{"compound": "the reaction Al(N(CH3)2)* → Al* + N(CH3)2* on Al-terminated D023-ZrAl3(110)", "method": "harmonic transition-state theory on RPBE//rev-vdW-DF2", "remark": "the barrier may be too low, as DFT didn't follow the whole path", "log10(kf/s⁻¹) at 200 °C": 9.1, "log10(kf/s⁻¹) at 300 °C": 10.0, "log10(kf/s⁻¹) at 400 °C": 10.6, "log10 kb (s⁻¹ per site, unit coverages) at 300 °C": 4.7}
{"compound": "amorphous Ga-Zn oxide (Ga:Zn = 5:1)", "system": "O atom (bonded to 3 Ga; 2.75 Å from the defect) at an O vacancy (charge +2; the missing O was bonded to 3 Ga; nearest metals Ga at 1.6 Å, Ga at 2.2 Å, Ga at 2.6 Å, Ga at 3.3 Å and Ga at 3.4 Å)", "method": "LAK on r2SCAN geometries", "remark": "such values missed their lab check; a learned potential made the glass; includes a lasting rearrangement of the glass", "nuclear quadrupole coupling constant C_Q of ¹⁷O [MHz]": 4.21}
{"compound": "the aqueous cleavage of the Si-Ge bond of SiH3-GeH3 (a cluster model of SiGe) by NH2O⁻", "system": "3 further explicit waters, etchant at 1 mol/L, associative path", "method": "LC-ωPBE-D3(BJ)/SMD//B3LYP-D4", "remark": "this method missed its lab check", "Gibbs free energy of the reactant complex relative to the separated reactants at 25 °C [kJ/mol]": 28.3, "Gibbs energy of activation Δ‡G for TS1 measured from the isolated reactants (formation of the Si-O bond, 25 °C) [kJ/mol]": 33.0, "G(first intermediate, adduct) − G(separated reactants) at 25 °C [kJ/mol]": 12.6, "free energy of intermediate 2, with the bond cleaved and a new group on the centre, relative to the isolated reactants at 25 °C [kJ/mol]": 28.8, "Gibbs free energy of TS3 (H transfer) relative to the separated reactants at 25 °C [kJ/mol]": 57.8, "Gibbs free energy change from the separated reactants to the product complex at 25 °C [kJ/mol]": -55.8}
{"compound": "Ga-Zn-O in the amorphous phase (Ga:Zn at. ratio 1:1)", "system": "Ga atom (neighbours O at 1.83, 1.85, 1.86 and 1.88 Å; nearest metal Zn at 3.01 Å; 6.36 Å from the defect) at an O vacancy holding one H (charge 0; as H on metal; the missing O was bonded to 2 Ga and 2 Zn; nearest metals Zn at 1.8 Å, Ga at 2.1 Å, Zn at 2.6 Å, Ga at 2.8 Å and Zn at 3.1 Å)", "method": "DFT (r2SCAN)", "remark": "not checked against measurements; a learned potential made the glass; it may ionize in a larger cell; this method's Ga and In couplings were 30 to 70% too small in two measured radicals; the isotropic part lacks core polarization; this form is never the stable one in HSE06", "isotropic ⁶⁹Ga hyperfine interaction A_iso [MHz]": 82.1, "gallium-69 principal hyperfine value of least magnitude [MHz]": 81.7, "intermediate-magnitude principal value of the ⁶⁹Ga hyperfine tensor [MHz]": 82.2, "principal value of A(⁶⁹Ga) with the largest magnitude [MHz]": 82.4}
{"compound": "the reaction HCOOH* → COOH* + H* on Ru(10-15) precovered with 2.2 tmm per nm²", "system": "1.35 nm² cell, tmm: trimethylenemethane", "method": "RPBE//rev-vdW-DF2", "remark": "the layer has a lower arrangement that the search missed; the barrier may be too high, as the path starts above the reactants' lowest state; counts from the reactant's rearranged layer; the top may be too high, as its layer is in a higher form than the reactant's; the search may have missed a lower arrangement of the layer; the clean surface's value is doubtful", "TS energy shift, covered minus clean surface, gas-referenced [eV]": 0.47}
{"compound": "AlSb", "space_group": "F-43m", "system": "in tension along [100], other stresses relaxed", "method": "RPBE", "true stress σ at a tensile strain of 30% [GPa]": 13.6, "true stress σ at a tensile strain of 32.5% [GPa]": 13.4, "true stress σ at a tensile strain of 35% [GPa]": 12.5}
{"compound": "Au", "space_group": "Fm-3m", "system": "one chlorine atom captured by a single vacancy, Cl next to 12 Au, including the vacancy's formation, Cl taken from Cl2 gas", "method": "PBEsol on rescaled r2SCAN geometries", "remark": "not checked against measurements", "energy of solution ΔE_sol (ZPE not included) [eV]": 1.13, "dissolution energy with r2SCAN zero-point correction [eV]": 1.14}
{"compound": "P on Ru's site in amorphous Ru50Zr50", "system": "mean over sites", "method": "PBEsol on r2SCAN geometries", "remark": "not checked against measurements; a learned potential made the glass", "energy of substitution with P and Ru chemical potentials taken from the bulk elements [eV]": -1.65}
{"compound": "a Ge dangling bond (backed by two Ge and one O) near the interface of Al2O3 on Ge(001)", "system": "0.3 Å into the Ge from interface 2, the lower (001) face of Ge against Al2O3, total charge 0, reaction: Ge• + NH3 → Ge-NH2 + H", "method": "hybrid DFT (HSE06)", "remark": "one path at one site in one model; the bonds that change differ from those named; the released atom ends up bonded, not free; not checked against measurements", "EFS − E(DB⁰) − E(NH3, gas) [eV]": 0.70}
{"compound": "cubic diamond (C)", "system": "Be–vacancy complex (Be(C)–V(C)), charge -3, spin 1/2, about Cs symmetry, nucleus: C with 4 C at 1.52 to 1.56 Å, 1.52 Å from the atom with the most spin, mean of 2 alike", "method": "DD-PBE0 on HSE06 geometries", "isotropic ¹³C hyperfine coupling constant [MHz]": -12.0, "dipolar ¹³C hyperfine coupling constant T (A∥ = a_iso + 2T) [MHz]": 0.68, "spin-up minus spin-down electron count in the atom's Voronoi cell [electrons]": -0.003}
{"compound": "clean Cu(111)", "system": "C atom (bonded to 3 H and O; one of 2 alike) of intact adsorbed SiMe2(OMe)2, coverage 1.14 per nm²", "method": "r2SCAN on r2SCAN+rVV10 geometries", "remark": "the hole is probably overscreened in this small cell", "C Bader charge (core-hole state, incl. hole charge) [e]": -0.63, "increase in the adsorbate's Bader electron population with the core hole (an overestimate of the charge transfer)": 0.40}
{"compound": "In-Ga-O in the amorphous phase (In:Ga at. ratio 1:5)", "system": "Ga atom (neighbours O at 1.87, 1.90, 1.96 and 1.98 Å; H at 1.61 Å; nearest metal Ga at 2.75 Å; 1.61 Å from the defect) at an O vacancy with two H 3.9 and 4.1 Å away (charge 0; as two H on metals; the missing O was bonded to 3 Ga; the metals nearest to the vacant site are Ga at 2.1 Å, Ga at 2.1 Å, Ga at 2.8 Å, Ga at 2.9 Å and Ga at 2.9 Å)", "method": "r2SCAN ΔSCF", "remark": "not checked against measurements; a learned potential made the glass; includes a lasting rearrangement of the glass", "ΔEB(Ga 2p) with respect to the pristine-film Ga average [eV]": -0.65}